Calculated properties

| formula | space group | theory | remark | calculated band-gap energy [eV] |
|---|---|---|---|---|
| hexagonal BaGaHSi | #194 | HSE06 | - | 0.5 |
| tetragonal CuGaGeTe$_4$ | #82 | HSE06 | - | 0.8 |
| orthorhombic BrInS | #31 | DD-RSH-CAM with spin-orbit coupling | - | 3.6 |
| Bi2Ge7Te10 | R3m | HSE06 | - | 0.3 |
| tetragonal Br$_3$Cl$_3$Cs$_4$Rb$_2$ | #139 | HSE06 | - | 6.1 |
| tetragonal NiO$_2$Zn | #123 | r²SCAN | - | 1.9 |
| triclinic (H$_3$O)Na$_3$(SO$_4$)$_2$·H$_2$O | #1 | HSE06 | - | 7.0 |
| orthorhombic Bi$_5$Tb$_3$Ti | #57 | r2SCAN+rVV10 | 4f levels left out | 0.0 |